We ran optB88-vdW//r2SCAN+rVV10 on the reaction MoOF4 → MoF4* + O* at a full inhibitor layer of butanethiol (bound by BuSH → C4H9S* + ½ H2; 6.1 per nm²) on bare tungsten(110) (cell footprint 1.48 nm²) (remark: not checked against measurements; from a constrained structure, not a true saddle; the inhibitors move aside, over an unknown barrier; the top may be a constrained point on the way into the layer) and found that its ETS − E(separated reactants) is 0.69 eV and its increase in TS energy caused by the inhibitor, relative to the uninhibited surface, each at its best site is 4.33 eV. We ran r2SCAN+rVV10 on H2 adsorbed on a full inhibitor layer of butyl(dimethylamino)dimethylsilane (bound by SiMe2(nBu)(NMe2) + H* → SiC6H15* + C2H7N; 2.1 per nm²) on amorphous SiO2 with 4.1 OH per nm² (1.45 nm² cell) (remark: one patch of a glass that a learned potential made; the slab has a lower form) and found that its minimum interatomic distance between H of the adsorbed molecule and O of the substrate surface is 2.50 Å and its Q_Bader(adsorbate) is 0.00 e. When the reaction MoH2(C5H5)* + H2 → MoH3* + CpH on amorphous Al2O3 with 7.2 OH per nm², carrying the product of O-H* + MoCp2H2 → O-MoH2(C5H5)* + CpH (cell footprint 1.11 nm²) is calculated with r2SCAN+rVV10 (remark: one patch of a glass that a learned potential made; the slab has a lower form), the length of the new Mo-H bond in the product is 1.71 Å. When the reaction SiH2(NEt2)2 → C8H21N2Si* + H* (by C-H scission; SiH2(NEt2)2 = bis(diethylamino)silane) at a full inhibitor layer of butanethiol (bound by BuSH → C4H9S* + ½ H2; 5.7 per nm²), less one molecule per cell, on bare ruthenium(0001) (cell footprint 1.57 nm²) is calculated with optB88-vdW//r2SCAN+rVV10 (remark: not checked against measurements; an unconfirmed saddle), the ETS − E(separated reactants) is 0.53 eV, the surface reaction barrier starting from the adsorbed state is 1.43 eV and the increase in TS energy caused by the inhibitor, relative to the uninhibited surface, each at its best site is 3.33 eV.